DFT results

At the HSE06 level, CoV$_{4}$Nb [#216] (remark: doubtful) shows an enthalpy of formation of 0.15 eV atom⁻¹.

At the HSE06 level, La$_{2}$Mg$_{2}$Sb$_{2}$O [#139] shows an enthalpy of formation of -1.50 eV atom⁻¹.

According to TM, La2Pt5Si2 [P4/mmm] has an enthalpy of formation of -1.00 eV atom⁻¹.

According to MACE-MPA-0 (machine-learned potential), AuFe$_{4}$Ti$_{5}$ [#123] has an enthalpy of formation of -0.39 eV atom⁻¹.